First-principles data

Q: What does DFT-HSE06 give for ordered In$_{0.5}$Al$_{0.5}$As$_{0.5}$Sb$_{0.5}$ (Pm)?
A: The calculated minimum direct band gap is 0.701 eV.

Task: estimate the DFT (LDA) result for In2GaAlN4 (P3m1) (+1% biaxial strain in the (0001) plane, other dimensions held).
Answer: calculated minimum direct band gap 0.501 eV

Task: estimate the MS2 result for Al1 Nb1 O7 Sr3 (I4mm).
Answer: calculated minimum direct band gap 0.820 eV

Q: What does GW (G0W0@PBE) give for wurtzite AlP (P63mc) (+3% uniaxial strain along [1-100])?
A: The calculated minimum direct band gap is 2.908 eV.
In experiments on unstrained AlP (zincblende, F-43m), the smallest direct gap is 3.62 eV (298 K).

Task: estimate the HSE06@PBE result for Ge3 Si2 Sn1 (I-4m2).
Answer: calculated minimum direct band gap 0.702 eV

Q: What does DFT-HSE06 give for ordered Ge$_{0.5}$Sn$_{0.5}$S$_{0.5}$Se$_{0.5}$ (R3m)?
A: The calculated minimum direct band gap is 0.309 eV.

Q: What does DFT-PBEsol give for Bi1 K1 O6 Zr2 (C2/m)?
A: The calculated minimum direct band gap is 3.090 eV.

Q: What does DFT-PBEsol give for ScCu2InO4 (P-3m1) (+2% biaxial strain in the (0001) plane, other dimensions held)?
A: The calculated minimum direct band gap is 0.912 eV.